formula & system & theory & resistivity from phonons at 300 K (in the basal plane) [μΩ cm] & resistivity from phonons at 300 K (along c) [μΩ cm] & electron-phonon coupling constant λ & electrons' mean free path at 300 K [nm] \\
\hline
Cu3Au-type InPt3 & (001)-plane biaxial strain: -0.5% & GGA-PBEsol & 19.29 & 20.20 & 0.390 & 5.801 \\